1. a-InGaZnO (In:Ga:Zn = 3:1:1), O atom (bonded to 3 In; 3.91 Å from the defect) at an O vacancy holding one H (charge -1; as H on metal; the missing O was bonded to 2 In and 2 Zn; nearest metals Zn at 1.7 Å, In at 2.2 Å, Zn at 2.3 Å, In at 2.6 Å and Zn at 3.7 Å): DFT (r2SCAN) (remark: such values missed their lab check; a learned potential made the glass; it may ionize in a larger cell; metals trap two of the electrons, and in HSE06 such forms are almost never as stable as charge +1) electric quadrupole coupling constant C_Q of the O-17 nucleus 4.31 MHz, η (EFG) 0.48
2. ordered In0.75Al0.25As (P-43m, no. 215), palladium atom occupying an aluminum lattice site, chemically ordered alloy: hybrid DFT (HSE06) q_max (stable charge states) 1 e, lowest stable charge state q -1 e
3. ordinary bond between two Ge atoms close to where nitrided GeO2 meets the (001) face of germanium, 1.1 Å into the Ge from interface 2, total charge 0, reaction: among the atoms of Ge-Ge + NH3, a step that breaks Ge-N, Ge-Ge and N-H and forms Ge-H, Ge-H, Ge-O and Ge-N: hybrid DFT (HSE06) (remark: one path at one site in one model; an end point may not be fully relaxed; not checked against measurements) final-state energy relative to the isolated neutral site and gas-phase NH3 1.70 eV
4. reaction MoO2(acac)2* → MoO2(CH3C(O)CHC(CH2)O)(acac)* + H* on Mo(321) precovered with 16.2 B per nm², 1.67 nm² cell, acac: acetylacetonate: RPBE//rev-vdW-DF2 energy barrier for the surface reaction from the adsorbed initial state 1.04 eV, ETS relative to the gas-phase reactant -0.24 eV
5. amorphous Si3N4 with 4.3 NH2 and 4.3 NH per nm², band of the antisymmetric N-H stretch of weakly hydrogen-bonded NH2 bonded to Si (one mode per cell) at the reacting site after the step N-H* + SiMe3(NMe2) → N-SiMe3* + HNMe2, 1.2 nm² cell: DFT (PBEsol) (remark: not checked against measurements; one small patch, and a learned potential made the glass; the product may have lower forms) absolute IR intensity A per cell (E-field perpendicular to the surface) 1.8 km/mol
6. Si(100)-(2×1), with one OH and one H on each dimer, and every OH on the same side of the row, reaction O-H* + O-GaMe2* → (O)2GaMe* + CH4 (later ligand exchange; following O-H* + GaMe3 → O-GaMe2* + CH4; the grafted Ga is bonded to one O and one OH of the surface), 1.18 nm² cell: transition-state theory on RPBE//r²SCAN+rVV10 (remark: r2SCAN+rVV10 missed its lab check on barriers) barrier-crossing rate constant at 100 °C expressed as log10(k/s⁻¹) -1.2, barrier-crossing rate constant at 200 °C expressed as log10(k/s⁻¹) 1.7, barrier-crossing rate constant at 300 °C expressed as log10(k/s⁻¹) 3.5, barrier-crossing rate constant at 400 °C expressed as log10(k/s⁻¹) 4.9
7. ordered Hf0.5Zr0.5O2 (P2_1, no. 4), cerium atom occupying a hafnium lattice site, chemically ordered alloy: hybrid DFT (HSE06) (remark: this charge state isn't settled) nearest-neighbour Ce–O distance, charge state +2 2.11 Å, distance of the Ce atom from the lattice site, charge +2 0.11 Å, nearest-neighbour Ce–O distance, charge state 0 2.11 Å, distance of the Ce atom from the lattice site, charge 0 0.10 Å, nearest-neighbour Ce–O distance, charge state -1 2.20 Å, distance of the Ce atom from the lattice site, charge -1 0.12 Å
8. quartz (SiO2) (P3_221, no. 154), pair made of the fluorine interstitial and a sulfur atom occupying an oxygen lattice site, charge-state-specific ground-state geometry: hybrid DFT (HSE06) (remark: the supercell may bias an open shell's anisotropy; not checked against measurements) ΔEf (q = 0) at a hydrostatic volume change ΔV/V0 = -1.5% 126 meV, ΔEf (q = 0) at a hydrostatic volume change ΔV/V0 = +1.5% -114 meV, strain-induced shift in formation energy under -2% in-plane biaxial strain on (001), charge state q = 0 366 meV, strain-induced shift in formation energy under +2% in-plane biaxial strain on (001), charge state q = 0 -294 meV, E_form(ε = -1%) − E_form(ε = 0), uniaxial σ ∥ [100], q = 0, lowest-energy orientation 44 meV, E_form(ε = +1%) − E_form(ε = 0), uniaxial σ ∥ [100], q = 0, lowest-energy orientation -106 meV
9. a parallel bilayer of CdI2-type ZnCl2 on GaS in AbbA CaB stacking, sites lettered from the bottom, anions in capitals, strained to a common lattice: rev-vdW-DF2 (remark: not checked against measurements) valence band edge Ev relative to the vacuum above the top surface -6.353 eV, CB edge position vs. top vacuum level -3.876 eV
10. bare tetragonal SrTiO3(001), TiO2-ended, etch step *TiBr + HBr(g) → *TiBr-Br + H (on 1 O) (HBr splitting its H-Br bond; once the site has reacted with 1 HBr), 1.21 nm² cell: HSE06-D3(BJ)//r²SCAN+rVV10 (remark: not checked against measurements) adsorption energy before reaction (negative if bound) -0.63 eV
11. GaN(0001), with three Cl for every four top Ga atoms, one impact of a neutral 15 eV Ar atom, incident along the normal, aimed at a point 0.1 Å from the highest Ga atom, on a line that passes 1.78 Å from Cl 1.8 Å above the top and 1.85 Å from Cl 1.8 Å above the top, slab at 0 K, depths below the host's highest atom, negative above it: r²SCAN molecular dynamics (remark: one trajectory, not a mean) r(projectile–nearest atom) at t = 1.3 fs 3.70 Å, r(projectile–nearest atom) at t = 8.9 fs 3.15 Å, r(projectile–nearest atom) at t = 16.6 fs 2.64 Å, r(projectile–nearest atom) at t = 24.8 fs 2.26 Å, r(projectile–nearest atom) at t = 30.4 fs 2.15 Å, r(projectile–nearest atom) at t = 34.6 fs 2.17 Å
12. Ge(111) with a single hydrogen atom chemisorbed on each first-layer germanium atom, etch step (*Ge)2GeF2 + HF(g) + H2O(g) → (*Ge)GeF3 + *GeH + H2O(g) (HF breaking the Ge-Ge back bond, with H2O as the proton's relay; once the site has reacted with 1 HF), simulation box with 1.25 nm² in-plane area: RPBE//r²SCAN+rVV10 (remark: not checked against measurements) co-adsorption energy of the two reactant molecules (negative if bound) -0.44 eV, energy of reaction for infinitely separated reactants and products 0.25 eV, adsorbed product complex energy with respect to the isolated reactants 0.36 eV, desorption energy of the gas-phase product -0.11 eV